Q: What does PBE+D3(BJ) give for ordered In0.5Ga0.5Se (space group R3m, no. 160) (remark: doubtful: the gap is so narrow that the bands may be inverted)?
A: The hole mass (harmonic mean over directions) is 0.110 m_e.

Task: estimate the PBE result for Tl2InSbS4 (space group I-42m, no. 121).
Answer: hole mass (harmonic mean over directions) 0.602 m_e

Q: What does PBE give for LaScAlGaO6 (space group R3, no. 146) (remark: doubtful)?
A: The hole mass (harmonic mean over directions) is 2.015 m_e.

Q: What does GFN1-xTB (tight binding) give for SnSi5C6 (space group Cm, no. 8)?
A: The hole mass (harmonic mean over directions) is 0.898 m_e.